Computed values

La3Bi2S in P-3m1, (11-20) surface, 6.7 Å film
functional: PBEsol
near-Fermi-level density of states (DOS, window half-width ≈ 0.2 eV): 0.529 states/eV per atom

GaFe2Mn in Immm, No. 71
functional: LDA
near-Fermi-level density of states (DOS, window half-width ≈ 0.2 eV): 1.404 states/eV per atom
mean Fermi velocity ⟨v_F⟩: 1.650 10⁵ m/s
spin polarization near E_F: 17.14 %
maximum local spin moment: 1.631 Bohr magnetons